First-principles data

AlB3N4 (P-43m), -1.5% uniaxial strain along [111] / DFT-PBEsol / volume per atom 7 A^3/atom
CuBrCl (P21/m) / HSE06+D3(BJ) (remark: doubtful) / volume per atom 23 A^3/atom
Y2Pt3Zn (R-3m) / DFT-PBEsol / elastic stiffness constant C33 265.5 GPa / elastic stiffness constant C44 38.33 GPa / unscreened plasma energy averaged over polarisation directions 4.014 eV / basal-plane Drude plasma energy ħω_p 3.383 eV / Drude plasma frequency for light polarized along c 5.044 eV / orientation-averaged ρλ product 15.79 10⁻¹⁶ Ω m²
Mo6Sn2O (Fm-3m) / SG4 / volume per atom 15 A^3/atom